formula & symmetry & case & functional & near-Fermi-level density of states (DOS, window half-width ≈ 0.2 eV) [states/eV per atom] \\
\hline
simple cubic Ge & Pm-3m & (001) surface, 8.1 Å film & RPBE & 0.626 \\